DFT results

dissociation of adsorbed CH$_2$CH into CH$_2$C* and H* on Al-terminated NiAl(100) | r2SCAN+rVV10//rev-vdW-DF2 (remark: not checked against measurements) | reaction energy relative to isolated adsorbed species, without coadsorbate interactions: 0.21 eV
dissociation of adsorbed CH$_3$CH$_2$OH into adsorbed CH$_3$CHOH and H on N(CH$_3$)$_2$-precovered Mo(110) (4.5 N(CH$_3$)$_2$ per nm²), slab area 1.12 × 10⁻¹⁴ cm² per cell | RPBE//rev-vdW-DF2 (remark: not checked against measurements; the layer rearranges into a higher form than its reference, and a lower one may exist) | reaction energy relative to isolated adsorbed species, without coadsorbate interactions: 0.65 eV
CH$_3$CH$_2$OH* → CH$_3$CHOH* + H* on Ru(0001) precovered with 1.3 cod nm⁻², 1.59 nm² cell, cod: 1,5-cyclooctadiene | rev-vdW-DF2 (remark: not checked against measurements) | reaction energy relative to isolated adsorbed species, without coadsorbate interactions: -0.15 eV
elementary step COOH* → CO* + OH* over silicon-terminated ZrSi$_2$(021) indexed with c < a < b | rev-vdW-DF2 (remark: not checked against measurements) | reaction energy relative to isolated adsorbed species, without coadsorbate interactions: -0.75 eV
amorphous SiO$_2$ with 4.1 OH groups per square nanometer, reaction O-H* + O-Fe(C5H5)* → (O)2Fe* + CpH (later ligand exchange; following O-H* + FeCp2 → O-Fe(C5H5)* + CpH; the grafted Fe is bonded to one O and one OH of the surface), slab model with a 1.45 nm² lateral cell | RPBE//r2SCAN+rVV10 (remark: not checked against measurements; one patch of a glass that a learned potential made) | ΔE$_r$ at the best site identified, products at infinite separation: 0.81 eV
the reaction H2* → 2 H* on Rh(211) precovered with 2.2 (MeCp) per nm², 1.78 nm² cell | RPBE//rev-vdW-DF2 (remark: not checked against measurements; an adsorbed state may be short-lived; it may split as it lands) | reaction energy relative to isolated adsorbed species, without coadsorbate interactions: -0.52 eV
reaction Hf(CH3O)(MeCp)(CH3)* → Hf(CH3O)(CH3)* + (MeCp)* on Si-terminated HfSi(210) (axes b < c < a) | RPBE//rev-vdW-DF2 (remark: this method puts whole depositions too far uphill) | reaction energy relative to isolated adsorbed species, without coadsorbate interactions: 0.99 eV
the reaction HCOOH* → HCO* + OH* on Ir(111) precovered with 7.8 Cl per nm², 1.03 nm² cell | RPBE//rev-vdW-DF2 (remark: not checked against measurements; the layer rearranges into a higher form than its reference, and a lower one may exist; the search may have missed a lower arrangement of the layer) | reaction energy relative to isolated adsorbed species, without coadsorbate interactions: 1.51 eV
elementary step AlH(CH$_3$)$_2$Cl(ads) + Cu(ads) → Al(CH$_3$)$_2$Cl(ads) + CuH(ads) on θ-CuAl$_2$(101) (Al/Cu termination) | rev-vdW-DF2 (remark: this method puts whole depositions too far uphill; a bond is so stretched that an adsorbate may be little more than its pieces) | reaction energy relative to isolated adsorbed species, without coadsorbate interactions: -0.05 eV
reaction (EtCp)* → cyclo[C(CHCH3)CHCHCHCH]* + H* on Ni/Si-terminated NiSi(010) (axes b < a < c) | RPBE//rev-vdW-DF2 (remark: not checked against measurements) | reaction energy relative to isolated adsorbed species, without coadsorbate interactions: -0.29 eV
reaction AlH(Me-amd)* → AlH* + Me-amd* on Al/Cu-terminated η2-CuAl(001) (axes b < c < a), Me-amd: N,N'-dimethylacetamidinate | RPBE//rev-vdW-DF2 (remark: this method puts whole depositions too far uphill) | reaction energy relative to isolated adsorbed species, without coadsorbate interactions: -0.21 eV
dimerized Si(100)-(2×1) with one terminal Si-H bond per dimer atom, etch step H(g) → H (on the site's neighbour Si), with the surface's Si-Si parted (the first reaction of H• near the Si-Si back bond of (*Si)2(*SiH)SiH; biaxially strained by +2%), simulation box with 1.23 nm² in-plane area | HSE06-D3(BJ)//r2SCAN+rVV10 with a ωB97M-V cluster correction (remark: not checked against measurements) | ΔE (separated reactants → product): -1.02 eV
the reaction Hf(NH3)I2* → Hf(NH3)I* + I* on Hf/N-terminated HfN(100) | RPBE//rev-vdW-DF2 (remark: this method puts whole depositions too far uphill) | reaction energy relative to isolated adsorbed species, without coadsorbate interactions: 0.21 eV
the reaction Al(CH2CHCH2)Cl* → Al(CH2CHCH2)* + Cl* on Al-terminated Ni2Al3(10-11) | optB88-vdW//rev-vdW-DF2 (remark: this method puts whole depositions too far uphill) | reaction energy relative to isolated adsorbed species, without coadsorbate interactions: -0.01 eV
the reaction SiH2N(CH3)2* → SiHN(CH3)2* + H* on Co/Si-terminated CoSi2(110) | optB88-vdW//rev-vdW-DF2 (remark: not checked against measurements) | reaction energy relative to isolated adsorbed species, without coadsorbate interactions: 0.09 eV
the reaction Ti(cyclo[CCHCHCHCH])Cl3* → TiCl3* + cyclo[CCHCHCHCH]* on Si/Ti-terminated Ti5Si3(0001) | rev-vdW-DF2 (remark: this method puts whole depositions too far uphill; a bond is so stretched that an adsorbate may be little more than its pieces; the program warned about an electronic state) | reaction energy relative to isolated adsorbed species, without coadsorbate interactions: -0.47 eV
CH$_3$NCH(a) → CH$_3$NC(a) + H(a) on the Ni(111) facet | optB88-vdW//rev-vdW-DF2 (remark: not checked against measurements) | reaction energy relative to isolated adsorbed species, without coadsorbate interactions: -0.19 eV
reaction TiO(CH3CH(CH3)O)2* → Ti(CH3CH(CH3)O)2* + O* on N/Ti-terminated TiN(100) | r2SCAN+rVV10//rev-vdW-DF2 (remark: this method puts whole depositions too far uphill) | reaction energy relative to isolated adsorbed species, without coadsorbate interactions: 1.80 eV
the reaction cyclo[CH2CH2CH2CH2CHCH]* → cyclo[CH2CH2CH2CHCHCH]* + H* on Si/Ti-terminated C54-TiSi2(131) (axes a < b < c) | optB88-vdW//rev-vdW-DF2 (remark: not checked against measurements) | reaction energy relative to isolated adsorbed species, without coadsorbate interactions: 0.08 eV
Langmuir–Hinshelwood step ZrCpCl3* + AlCl2* → ZrCpCl2* + AlCl3* on D0_23-type ZrAl3(110) with Al termination | r2SCAN+rVV10//rev-vdW-DF2 (remark: this method puts whole depositions too far uphill) | reaction energy relative to isolated adsorbed species, without coadsorbate interactions: -0.54 eV
otherwise uncovered (10$\bar{1}$0) surface of InN, reaction C2H5* + H* → C2H6(g) (recombinative desorption) at two bonded surface atoms (In-C2H5 and N-H), slab model with a 1.61 nm² lateral cell | RPBE//r2SCAN+rVV10 (remark: not checked against measurements) | reaction energy to the separated products: 0.96 eV | reaction energy to the adsorbed products, before desorption: 1.15 eV | desorption energy of the gaseous product: -0.19 eV
dissociation step *Al(CH$_3$)$_2$F → *Al(CH$_3$)F + *CH$_3$ on the (110) facet of RuAl terminated by both Al and Ru | optB88-vdW//rev-vdW-DF2 (remark: this method puts whole depositions too far uphill) | reaction energy relative to isolated adsorbed species, without coadsorbate interactions: 0.00 eV